## CoVO3 (R-3)
r2SCAN results
net spin moment: 0.80 Bohr magnetons per atom

## MgHfPtZn (F-43m), at 10 GPa
SevenNet-l3i5 (machine-learned potential) results
lowest ω_opt(Γ) (< 0 if imaginary): 78.27 1/cm

## CsPtH₂ (Cmcm, orthorhombic)
HSEsol results
remark: doubtful: the k-mesh, or the interpolation on it, may be too coarse
electronic DOS in a window of about ±0.2 eV centered on the Fermi energy: 0.172 states/eV per atom

## beta-SeO2 (Pmc21)
HSE06+D3(BJ) results
theoretical band gap E_g: 5.31 eV